Compound	System	Theory	Remark	Stable charge state with the Fermi level at the VBM of monolayer WSe2 [e]	Energetically most favourable defect charge with the Fermi level at the CB edge of a single WSe2 layer [e]
a Se vacancy with added H near the interface of amorphous HfO2 on monolayer WSe2	1.6 Å into the monolayer WSe2 from interface 1	HISS	one site in one model; shallow levels aren't counted; the passivant doesn't stay bonded at the defect; its depth differs with its charge	1	-2